DFT results

At the PBE0-D3(BJ)//ωB97X-D3(BJ) level, the gas-phase dissociative electron attachment e⁻ + CF3CH2CHF2 → CHF2CH2 + CF3⁻ (parent molecule: 1,1,1,3,3-pentafluoropropane) (remark: not checked against measurements) shows a reaction threshold energy from thermochemistry at 0 K of 2.56 eV.

At the ωB97M-V//ωB97X-D3(BJ) level, the gas-phase dissociative electron attachment e⁻ + AlMe2(OSiMe3) → AlMe2 + OSiMe3⁻ (remark: not checked against measurements) shows a reaction threshold energy from thermochemistry at 0 K of 3.04 eV.

According to PBE0-D3(BJ)//ωB97X-D3(BJ), the As(O)H + O⁺ + 2e⁻ channel in the electron ionization of gas-phase AsO2H (remark: not checked against measurements) has a reaction threshold energy from thermochemistry at 0 K of 17.37 eV.

At the ωB97M-V//ωB97X-D3(BJ) level, the HfCl(OH)⁻ + OH channel of dissociative attachment to HfCl(OH)2 in the gas phase (remark: not checked against measurements) shows a reaction threshold energy from thermochemistry at 0 K of 4.75 eV.

At the r2SCAN-D4//ωB97X-D3(BJ) level, the gas-phase ion-pair formation e⁻ + WEtF5 → WF5⁻ + C2H5⁺ + e⁻ (remark: not checked against measurements) shows a reaction threshold energy from thermochemistry at 0 K of 8.22 eV.

At the CCSD(T)//ωB97X-D3(BJ) level, the gas-phase dissociative electron attachment e⁻ + Nb(SH)4 → Nb(SH)3 + SH⁻ (remark: not checked against measurements) shows a reaction threshold energy from thermochemistry at 0 K of 1.24 eV.

According to PBE0-D3(BJ)//ωB97X-D3(BJ), the gas-phase dissociative ionization e⁻ + GaCl3(NCMe) → GaCl3 + MeCN⁺ + 2 e⁻ (NCMe: acetonitrile) (remark: not checked against measurements) has a reaction threshold energy from thermochemistry at 0 K of 12.69 eV.

According to B2GP-PLYP-D3(BJ)//ωB97X-D3(BJ), the electron-impact fragmentation of GaBr3(C2H4) gas into the cation GaBr2(C2H4)⁺ and the atomic anion Br⁻ (remark: not checked against measurements) has a reaction threshold energy from thermochemistry at 0 K of 7.20 eV.

At the CCSD(T)//ωB97X-D3(BJ) level, the gas-phase ion-pair formation e⁻ + MgCl(NMe2) → Mg(NMe2)⁺ + Cl⁻ + e⁻ (remark: not checked against measurements; a ground state's spin is unsure) shows a reaction threshold energy from thermochemistry at 0 K of 8.30 eV.

At the ωB97M-V//ωB97X-D3(BJ) level, the gas-phase ion-pair formation e⁻ + GaBr3(NCMe) → GaBr3⁻ + MeCN⁺ + e⁻ (NCMe: acetonitrile) (remark: not checked against measurements) shows a reaction threshold energy from thermochemistry at 0 K of 10.65 eV.

According to PBE0-D3(BJ)//ωB97X-D3(BJ), the gas-phase ion-pair formation e⁻ + SiCl2(NMe2)2 → SiCl2(NMe2)⁺ + NMe2⁻ + e⁻ (remark: not checked against measurements) has a reaction threshold energy from thermochemistry at 0 K of 10.29 eV.

According to CCSD(T)//ωB97X-D3(BJ), the HfF2 + Cl⁺ + 2e⁻ channel in the electron ionization of gas-phase HfF2Cl (remark: not checked against measurements; the spin-orbit correction may lower a closed shell slightly too much) has a reaction threshold energy from thermochemistry at 0 K of 17.81 eV.

According to B2GP-PLYP-D3(BJ)//ωB97X-D3(BJ), the gas-phase dissociative electron attachment e⁻ + InH3(py) → InH2(py)⁻ (as loosely held pieces) + H (py: pyridine) (remark: not checked against measurements) has a reaction threshold energy from thermochemistry at 0 K of 2.10 eV.

At the r2SCAN-D4//ωB97X-D3(BJ) level, the gas-phase dissociative electron attachment e⁻ + MoO2(NMe2) → MoO(NMe2) + O⁻ (remark: not checked against measurements) shows a reaction threshold energy from thermochemistry at 0 K of 5.34 eV.

At the ωB97M-V//ωB97X-D3(BJ) level, loss of neutral ZrCl3 on electron ionization of gaseous ZrCl3(OAc) to leave a rearranged OAc⁺ cation and 2 free electrons (remark: not checked against measurements) shows a reaction threshold energy from thermochemistry at 0 K of 12.97 eV.

At the r2SCAN-D4//ωB97X-D3(BJ) level, the gas-phase dissociative ionization e⁻ + InMe(NHtBu) → In(NHtBu) + CH3⁺ + 2 e⁻ (remark: not checked against measurements) shows a reaction threshold energy from thermochemistry at 0 K of 10.89 eV.

According to CCSD(T)//ωB97X-D3(BJ), the electron-impact fragmentation of CFI gas into the cation CI⁺ and the atomic anion F⁻ (remark: not checked against measurements) has a reaction threshold energy from thermochemistry at 0 K of 9.90 eV.

At the CCSD(T)//ωB97X-D3(BJ) level, the CHFI + H⁻ channel of DEA to gaseous CH2FI (remark: not checked against measurements) shows a reaction threshold energy from thermochemistry at 0 K of 3.48 eV.

At the ωB97M-V//ωB97X-D3(BJ) level, the gas-phase dissociative electron attachment e⁻ + SiF4(PMe3) → SiF3(PMe3) + F⁻ (remark: not checked against measurements) shows a reaction threshold energy from thermochemistry at 0 K of 3.27 eV.

At the ωB97M-V//ωB97X-D3(BJ) level, e + AlCl2(NH2) → NH2 + AlCl2+ + 2e (dissociative ionization, gas phase) (remark: not checked against measurements) shows a reaction threshold energy from thermochemistry at 0 K of 12.37 eV.

At the CCSD(T)//ωB97X-D3(BJ) level, the gas-phase dissociative ionization e⁻ + CFBr → CF⁺ + Br + 2 e⁻ shows a reaction threshold energy from thermochemistry at 0 K of 11.72 eV.

According to ωB97M-V//ωB97X-D3(BJ), the gas-phase dissociative electron attachment e⁻ + Et2O → CH3CH2OCH2CH2 + H⁻ (parent molecule: diethyl ether) (remark: not checked against measurements) has a reaction threshold energy from thermochemistry at 0 K of 3.55 eV.

At the ωB97M-V//ωB97X-D3(BJ) level, the gas-phase dissociative electron attachment e⁻ + InMe3 → InMe2 + CH3⁻ (remark: not checked against measurements) shows a reaction threshold energy from thermochemistry at 0 K of 2.68 eV.

At the CCSD(T)//ωB97X-D3(BJ) level, the gas-phase dissociative electron attachment e⁻ + BH2(OEt) → BH(OEt) + H⁻ (remark: not checked against measurements) shows a reaction threshold energy from thermochemistry at 0 K of 3.71 eV.

According to ωB97M-V//ωB97X-D3(BJ), dissociative electron capture by gaseous RuH2(PF3)2 to give RuH(PF3)2⁻ and atomic hydrogen (remark: not checked against measurements) has a reaction threshold energy from thermochemistry at 0 K of 0.84 eV.

At the B2GP-PLYP-D3(BJ)//ωB97X-D3(BJ) level, the gas-phase electron–NH2F collision process yielding the NHF⁺ fragment ion, a neutral H atom and 2 free electrons (remark: not checked against measurements; a ground state's spin is unsure) shows a reaction threshold energy from thermochemistry at 0 K of 15.53 eV.

According to ωB97M-V//ωB97X-D3(BJ), dissociative electron capture by gaseous GeCl3(NH2) to give GeCl2(NH2)⁻ and atomic chlorine (remark: not checked against measurements) has a reaction threshold energy from thermochemistry at 0 K of 0.71 eV.

At the B2GP-PLYP-D3(BJ)//ωB97X-D3(BJ) level, the gas-phase dissociative ionization e⁻ + SiMe2(iBu) → SiMe(iBu) + CH3⁺ + 2 e⁻ (remark: not checked against measurements) shows a reaction threshold energy from thermochemistry at 0 K of 12.45 eV.

According to ωB97M-V//ωB97X-D3(BJ), the gas-phase dissociative ionization e⁻ + SiI4 → SiI3⁺ + I + 2 e⁻ (remark: not checked against measurements) has a reaction threshold energy from thermochemistry at 0 K of 10.00 eV.

At the r2SCAN-D4//ωB97X-D3(BJ) level, the gas-phase dissociative electron attachment e⁻ + MoCl3(PMe3) → MoCl3⁻ + PMe3 (remark: not checked against measurements; a ground state's spin is unsure) shows a reaction threshold energy from thermochemistry at 0 K of -0.79 eV.

According to PBE0-D3(BJ)//ωB97X-D3(BJ), the gas-phase dissociative electron attachment e⁻ + IrCp(C2Me2) → Ir(C2Me2) + Cp⁻ (C2Me2: 2-butyne) (remark: not checked against measurements) has a reaction threshold energy from thermochemistry at 0 K of 3.13 eV.

According to ωB97M-V//ωB97X-D3(BJ), the gas-phase dissociative electron attachment e⁻ + HfCl(OMe)2 → Hf(OMe)2⁻ + Cl (remark: not checked against measurements) has a reaction threshold energy from thermochemistry at 0 K of 4.91 eV.